Simulation summary

At the r2SCAN meta-GGA level, a (100)-oriented surface of AlAuV in #129 (top layer a half-occupied layer of AlAuV, then AlAuV) shows a tensile surface stress τ averaged over in-plane directions of 1.2 N/m.

At the r2SCAN meta-GGA level, a (110)-oriented surface of chalcopyrite AlAgS₂ (top layer S, then AgAl) shows a tensile surface stress τ averaged over in-plane directions of 0.5 N/m.